DFT results

NiAs-type VP in P6₃/mmc; rev-vdW-DF2 (remark: not checked against measurements); heat of formation at 298 K from solid vanadium and black phosphorus, with harmonic phonons -0.848 eV per atom
elementary step cyclo[C(CHCH)CHCHCHCHCH]* + O* -> cyclo[C(CHCH)CCHCHCHCH]* + OH* on the Mo(321) surface; rev-vdW-DF2 (remark: not checked against measurements); ΔE_rxn (species adsorbed separately) 0.58 eV
cubic BAs in F-43m; PBEsol (partly with r2SCAN force constants); upper frequency limit of the phonon spectrum 21.8 THz; slow S-wave velocity V_S2 averaged over propagation directions 4.62 km/s; angle-averaged fast transverse acoustic (FTA) wave speed 5.11 km/s; longitudinal speed of sound v_L averaged over all directions 7.77 km/s
reaction RhCp(CO)2* + H* → Rh(CO)2* + CpH* on Rh(111) precovered with 5.1 H per nm², A = 1.57 nm²; rev-vdW-DF2 (remark: this method missed its lab check on clean surfaces' barriers; only an estimate, as no saddle converged); activation barrier with respect to the separately adsorbed reactants 1.78 eV
slab model of the orthorhombic Pca21 HfO₂ (100) surface (free-standing, 5 cation layers), polar c axis, bare surfaces; r2SCAN on r2SCAN+rVV10 geometries (remark: not checked against measurements); surface energy (mean of both faces) 1.69 J/m2; energy with respect to the bulk monoclinic (P21/c) phase 593.8 meV per cation; parent-crystal ΔE vs. bulk monoclinic (P21/c) 61.7 meV per cation; magnitude of the vacuum-level offset between the two faces 0.01 eV
the gas-phase reaction TiCl3(OEt) → TiCl2(OEt) + Cl; PBE0-D3(BJ); reactant Ti-Cl distance to the leaving group 2.190 Å; total Wiberg-Mayer bond index to the leaving ligand 0.99; compliance-based force constant of the bond that breaks 247 N/m; Bader charge of the leaving ligand in the reactant -0.57 e; ΔE_elec for dissociation into unrelaxed fragments 426 kJ mol⁻¹
intermediate in the gas-phase ligand-exchange reaction ScCl₃ + AlH(CH₃)₂ → ScHCl₂ + Al(CH₃)₂Cl, singlet, with both the reactant and the product bonds; ωB97M-V//ωB97X-D3(BJ) (remark: not checked against measurements); enthalpy minus the summed enthalpies of the isolated reactants, all at 298 K -154.0 kJ mol⁻¹
P42/nmc tetragonal HfO₂, Al on 6.25% of cation sites, compensating O vacancies on 1.56% of O sites, in-plane lattice fixed to the polar phase's (111) plane at 0% biaxial strain, most stable orientation of this phase, one Hf₃₀Al₂O₆₃ special quasirandom structure; DFT (LDA) (remark: not checked against measurements; the tetragonal cell is distorted, and is tetragonal only on average); theoretical bandgap (counting any defect levels) 4.15 eV